Crystal & Space group & System & Method & α(444 nm) [per μm] & Maximum theoretical power conversion efficiency (PCE) of a solar absorber layer 500 nm thick [%] & Independent-particle electronic dielectric constant \\
\hline
Ta$_{2}$O$_{3}$Cl$_{3}$ & P4/mmm, no. 123 & gap: G0W0, wavelength: 444, thickness: 500 & r2SCAN with independent particles and G0W0's gap & 3.05 & 3.3 & 3.00 \\